{"formula": "clean Ru(0001)", "case": "Mo atom (in C12H10Mo; bonded to 10 C, and to 2 Ru of the surface) of reacted Mo(C6H6)2 (split into C12H10Mo (on Ru) and 2 × H (on Ru)), adsorbate coverage of 0.99 per nm²", "xc": "PBEsol ΔSCF on r2SCAN+rVV10 geometries", "remark": "its lab check passed, but had no case like this; its calibration, in a metal, may not carry over; other products may be lower; less sure for a transition metal in a compound", "core-level Mo 3d5/2 binding energy (from the Fermi level, calibrated to one measured line) [eV]": 227.97}
{"formula": "the reaction C2H2* → 2 CH* on Mo(321)", "xc": "harmonic transition-state theory on rev-vdW-DF2", "remark": "this method missed its lab check on barriers", "log10 of the forward rate constant in s⁻¹ (200 °C)": 0.7, "log10 of the forward rate constant in s⁻¹ (300 °C)": 3.0, "log10 of the forward rate constant in s⁻¹ (400 °C)": 4.6, "log10 of the backward rate constant in s⁻¹ (300 °C, per site at unit coverages)": 2.7, "log10 of the reaction probability per collision from the gas (300 °C)": 0.0}
{"formula": "TiN(111) terminated by a full O overlayer where the next N plane would sit, with one H per three O", "case": "reaction O-H* + butanal → O-(butanal·H)*, lateral cell area 0.93 nm², under 10 Pa of gas", "xc": "transition-state theory on rev-vdW-DF2//r2SCAN+rVV10", "remark": "this method missed its lab check on sticking probabilities", "Arrhenius activation energy of the reaction from the adsorbed state (250 °C) [eV]": 0.32, "log10 of the rate constant of the reaction from the adsorbed state in s⁻¹ (250 °C)": 8.5, "log10 of the reverse rate constant in s⁻¹ (250 °C)": 10.5, "log10 of the forward rate per site in s⁻¹, ignoring the reverse reaction (250 °C)": 1.3}
{"formula": "monoclinic P21/c HfO₂ doped with 6.25% Si on the cation sites", "case": "coherent with the (111) plane of the polar phase at 0% biaxial strain, in its own most stable orientation, one SQS supercell (Hf₃₀Si₂O₆₄)", "xc": "DFT-r2SCAN", "remark": "not checked against measurements; the monoclinic phase is strongly distorted", "mean static permittivity (at fixed strain)": 25.3, "static permittivity normal to the film (at fixed strain, with its long axis at about 55° to the film's normal, its twofold axis at about 55° to the film's normal and the normal within its acute angle)": 20.0, "mean optical permittivity": 4.46, "lowest principal static permittivity (at fixed strain)": 16.4, "middle principal static permittivity (at fixed strain)": 23.9, "highest principal static permittivity (at fixed strain)": 35.7}
{"formula": "amorphous InGaZnO₄ (a-InGaZnO₄)", "case": "O atom (bonded to 2 Ga and 1 Zn; 3.53 Å from the defect) at interstitial H (charge +1; as a hydroxyl; nearest metals Ga at 2.5 Å, Zn at 2.5 Å, Zn at 2.5 Å, Zn at 2.6 Å and Ga at 3.0 Å)", "xc": "DFT-r2SCAN", "remark": "such values missed their lab check; a learned potential made the glass", "quadrupole coupling C_Q of ¹⁷O [MHz]": 5.12, "field-gradient asymmetry η": 0.43}
{"formula": "Al,W-codoped polar orthorhombic ZrO₂ (Pca2₁) with 6.25% Al and 3.12% W on the cation sites", "case": "zero external stress, one Zr₂₉Al₂WO₆₄ SQS supercell, one domain, index 1 for the long axis and 3 for the polar axis, pointing along P relative to fluorite", "xc": "DFT (LDA)", "remark": "not checked against measurements", "piezoelectric constant d33,f of a clamped film (along c) [pm/V]": -5.57}
{"formula": "dissociation of SiI₃OC(CH₃)(CHC(CH₃)(O))* into acac* and SiI₃* on Si-terminated CoSi₂(111)", "case": "acac: acetylacetonate", "xc": "harmonic transition-state theory on RPBE//rev-vdW-DF2", "remark": "a lower, chelated state may have been missed; only an estimate, as no saddle converged; the reactant is unbound in this method, so this means little", "log10 of the forward rate constant in s⁻¹ (200 °C)": 4.3, "log10 of the forward rate constant in s⁻¹ (300 °C)": 6.0, "log10 of the forward rate constant in s⁻¹ (400 °C)": 7.2}
{"formula": "an isolated pair of neutral V and Te atoms", "case": "lowest electronic state found, positive if the Te end is positive", "xc": "scalar-relativistic r2SCAN", "dipole moment (0.7 Å apart) [D]": 0.28, "dipole moment (0.8 Å apart) [D]": -3.00, "dipole moment (0.9 Å apart) [D]": -3.37, "dipole moment (1 Å apart) [D]": -2.74, "dipole moment (1.1 Å apart) [D]": -0.83, "dipole moment (1.2 Å apart) [D]": -0.68}
{"formula": "amorphous SiO2 with 4.1 OH per nm²", "case": "reaction toluidine → C7H8N* + H* (by N-H scission, opening one of the surface's Si-O bonds; toluidine = p-toluidine), 1.45 nm² cell", "xc": "r2SCAN+rVV10", "remark": "one patch of a glass that a learned potential made; the slab has a lower form", "H-O distance at the transition state (a bond that the reaction forms) [Å]": 1.22, "N-Si distance at the transition state (a bond that the reaction forms) [Å]": 1.84, "N-H distance at the transition state (a bond that the reaction breaks) [Å]": 1.25, "O-Si distance at the transition state (a bond that the reaction breaks) [Å]": 2.24, "lower bound on the transition state's imaginary frequency [cm-1]": 901}
{"formula": "second transition state in the aqueous cleavage of the Si-H bond of SiH3-H by F⁻", "case": "3 further explicit waters, etchant at 1 mol/L, associative path; at this point: Si-H breaks and H transfer", "xc": "ωB97M-V/SMD//B3LYP-D4", "Si-H Wiberg bond order (bond to the leaving group)": 0.23, "intrinsic atomic orbital charge on the central Si [e]": 0.98, "intrinsic atomic orbital charge on the leaving H [e]": -0.23}
{"formula": "cubic Y₂O₃", "sg": "No. 206", "case": "substitutional iridium impurity at the yttrium site (Ir_{Y}), substitutional site 8a, coordination number 6 with O ligands, mean bond length at the site 2.28 Å", "xc": "DFT-HSE06", "distance from the Ir atom to its nearest neighbour, O (charge +3) [Å]": 1.94, "displacement of the Ir atom from the lattice site (charge +3) [Å]": 0.00, "distance from the Ir atom to its nearest neighbour, O (charge +2) [Å]": 2.00, "displacement of the Ir atom from the lattice site (charge +2) [Å]": 0.00, "distance from the Ir atom to its nearest neighbour, O (charge +1) [Å]": 2.04, "displacement of the Ir atom from the lattice site (charge +1) [Å]": 0.00}
{"formula": "clean Cu(111)", "case": "inhibitor layer of p-toluidine (bound by toluidine → C7H8N* + ½ H2), lateral cell area: 1.48 nm²", "xc": "rev-vdW-DF2//r2SCAN+rVV10", "remark": "r2SCAN+rVV10 missed its lab check on layers' densities and losses", "saturation coverage (until sites run out or further molecules gain over 0.5 eV less than the first) [molecules per nm²]": 4.7}